DFT results

We ran rVV10 on a 2D sheet of Br2 Ge1 I2 Pb1 (No. 10) (2 ML) and found that its cleavage energy is 0.26 J/m². We ran HSE03 on Bi1 Co1 Zr1 (No. 216) and found that its theoretical smallest direct gap is 2.227 eV.